Computed values

Compound, Symmetry, Method, Result
SrSb4O6Br2, I4/mmm, r2SCAN+D3(BJ), density 5.977 g/cm³; average nearest-neighbor distance ⟨dNN⟩ 2.330 Å; unit-cell edge length a 3.798 Å; c 31.98 Å; mean distance d_avg of the 4 nearest atoms from the Sb site 2.172 Å
InCoSb, F-43m, r2SCAN meta-GGA, density 8.440 g/cm³; average nearest-neighbor distance ⟨dNN⟩ 2.663 Å; unit-cell edge length a 6.150 Å; mean distance d_avg of the 8 nearest atoms from the Co site 2.663 Å